DFT results

Q: What does HSE12 give for a thin film exposing the (100) face of Sc4GeS3 (around 8 angstroms thick, outermost scandium swapped out for indium)?
A: The calculated band-gap energy is 0.00 eV.

Q: What does rev-vdW-DF2 give for monoclinic TiPt3S3TeSe4 [#8]?
A: The volume per atom is 21.1 Å³/atom.

Q: What does PET-OMat-S (machine-learned potential) give for a Ga-on-Si substitution (5-fold site) in tetragonal yttrium iridium silicide (YIrSi3) [#107] (sublattice concentration 1/15)?
A: The substitutional energy is 0.34 eV.

Q: What does MACE-MPA-0 (machine-learned potential) give for triclinic V2WSiGe5 [#1]?
A: The isotropic shear modulus μ (Hill approximation) is 118.5 GPa, the Hill Young's modulus E_H is 289.7 GPa, the maximum phonon frequency at Γ (simulation cell) is 332.5 1/cm, the energy relative to the composition-weighted average of V2WSi6 and V2WGe6 in their C222 forms is 15.54 meV atom⁻¹, the Voigt-Reuss-Hill Poisson ratio ν_VRH is 0.222 and the speed of sound (longitudinal, polycrystalline) is 6.205 km s⁻¹.